DFT results

LDA predicts that a (11-20)-oriented surface of CsAgTeCl₆ (P312) (d_slab = 10.4 Å) has an E_vac − E_VBM of 6.31 eV. PBEsol predicts that the (100) surface of RbAu2AsS4 (I222) (9.3 Å film) has an E_vac − E_VBM of 5.16 eV.